Computed values

Ba1 Na2 Nb2 O7 (I4/mmm)
functional: TPSS
CBM effective mass: 0.41 m_e

Al3 Ga1 Os2 (C2)
functional: vdW-DF3-opt1
CBM effective mass: 0.54 m_e

Al6N5Sb (R3)
functional: WC
CBM effective mass: 0.21 m_e

C7H5Br2NO2 (P-1), -3% strain applied along the [001] axis
functional: r²SCAN+D3(BJ)
remark: doubtful
CBM effective mass: 6.03 m_e